Computed values

At the HISS level, FeCo2Al3 in I4/mmm, tetragonal (I4/mmm-type order, 56% pairs of dissimilar atoms) (remark: doubtful: it includes the strain energy of another functional's geometry) shows an energy relative to the ordered P4/mmm structure of 35.23 meV/atom.
At the rev-vdW-DF2 level, WMo3Se8 in P-6m2, hexagonal shows a volume of 20.5 Å^3/atom.
According to vdW-DF2, HfW2O8 in P-3m1, trigonal has an enthalpy of formation of -2.90 eV per atom.
According to rev-vdW-DF2, FeGe2F6 in P-1, triclinic has an enthalpy of formation of -2.09 eV per atom.